* Mo₁₀Ta(100) slab [C2/m], 16.8-Å-thick slab: HSE06 (remark: doubtful: it includes the strain energy of another functional's geometry) surface energy 3.66 J/m²
* LISe(101̄0) slab [R3̄m], 11.2-Å-thick slab: PBEsol surface energy 0.82 J/m²
* AlGa₃P₃Sb(112̄0) slab [R3m], 9.9-Å-thick slab: mBEEF (remark: doubtful: it includes the strain energy of another functional's geometry) surface energy 0.64 J/m²
* Al₂NiSr(001) slab [Cmcm], 10.7-Å-thick slab: PET-OMat-S (machine-learned potential) surface energy 1.07 J/m²
* La4Zn2O [I4/mmm], (001) surface, 14.6 Å film: r2SCAN surface energy 0.77 J/m²
* Al₄PtRu(112̄0) slab [R3̄m], 4.1-Å-thick slab: PBEsol surface energy 1.55 J/m²
* Zn₆AgAu₈(0001) slab [R3̄], 10.6-Å-thick slab: HSE06 (remark: doubtful: it includes the strain energy of another functional's geometry) surface energy 0.67 J/m²
* Pd₆Ge₂S(101̄0) slab [P6̄2m], 17.9-Å-thick slab: r2SCAN surface energy 1.34 J/m²